First-principles data

We ran r2SCAN on neutral V_{Sb} (site 4 of 4) in In4GaPSb4 (No. 8) (relative to the pure elements, supercell of 30 atoms) and found that its defect formation energy is 2.82 eV.

We ran HSE06 on a neutral N vacancy (site 7 of 8) in InGa2Al5N8 (P3m1) (64-atom cell, from the pure elements) (remark: doubtful: it includes the strain energy of another functional's geometry) and found that its defect formation energy is 4.97 eV.

We ran TM on neutral H_{i} in Ba6S5Te (No. 12) (relative to the pure elements, supercell of 36 atoms) (remark: doubtful: it includes the strain energy of another functional's geometry) and found that its defect formation energy is 1.43 eV.

We ran BEEF-vdW on neutral V_{Ni} (next to 2 Cr and 10 Ni) in CrNi7 (No. 225) (supercell of 32 atoms, under nickel-rich conditions) (remark: doubtful: it includes the strain energy of another functional's geometry) and found that its defect formation energy is 1.30 eV.

We ran r2SCAN+SOC on neutral V_{Rh} (site 1 of 2) in Rh3PtTe8 (No. 12) (relative to the pure elements, supercell of 36 atoms) (remark: doubtful: it includes the strain energy of another functional's geometry) and found that its defect formation energy is 2.02 eV.

When neutral V_{Cu} (site 2 of 2) in copper germanium selenide (No. 157) (relative to the pure elements, supercell of 36 atoms) is calculated with PET-OMAD-S (machine-learned potential), the defect formation energy is 0.45 eV.

When neutral V_{Si} (next to 1 Fe, 6 Mn and 6 Si) in Mn3FeSi4 (No. 146) (relative to the pure elements, supercell of 32 atoms) is calculated with rSCAN (remark: doubtful: it includes the strain energy of another functional's geometry), the defect formation energy is 1.92 eV.

We ran PET-OMat-S (machine-learned potential) on neutral La_{i} in La4Rh3 (No. 220) (supercell of 28 atoms, under rhodium-rich conditions) and found that its defect formation energy is 3.41 eV.